Calculated properties

amorphous SiO2 with 4.1×10¹⁴ OH/cm², reaction O-H* + HfCl4 → O-HfCl3* + HCl at a full inhibitor layer of 2,2,6,6-tetramethyl-3,5-heptanedione (enol) (bound by Hthd + OH* → C11H19O2* + H2O; 1.4 per nm²), 1.45 nm² surface unit cell, gas-phase pressure of 10 Pa / transition-state theory on optB88-vdW//r2SCAN+rVV10 (remark: not checked against measurements; a higher saddle may lie on the way; an unconfirmed saddle; one patch of a glass that a learned potential made; the reference layer relaxed to a lower form; the slab has a lower form; with estimated vibrations) / Arrhenius activation energy of the surface reaction starting from the adsorbed state at 250 °C: 0.69 eV / lg(k/s⁻¹) for the reaction starting from the adsorbed state, 250 °C: 6.4 / decadic logarithm of the reverse reaction rate constant, k in s⁻¹, at 250 °C: 10.4 / decadic logarithm of the reaction probability per incident molecule at 250 °C: -1.3